Simulation summary

AlPt in P2₁3, no. 198, self-supporting film (orientation (100), thickness 3.9 nm), 32 atomic layers thick, both Al/Pt surface layers 0.92 Å above the subsurface Al/Pt layer as cut; RPBE on rescaled r2SCAN geometries (remark: not checked against measurements); excess energy over the bulk crystal (0 K) 0.058 eV/atom; excess energy per nominal surface area (0 K) 1.22 J/m²
tantalum carbide (TaC) in Fm3̄m, no. 225, self-supporting film (orientation (111), thickness 2.97 nm), 23 atomic layers, symmetric Ta termination; DFT (r2SCAN) (remark: not checked against measurements); excess energy over the bulk crystal (0 K, surplus atoms referred to Ta metal) 0.093 eV/atom; excess energy per nominal surface area (0 K, surplus atoms referred to Ta metal) 1.99 J/m²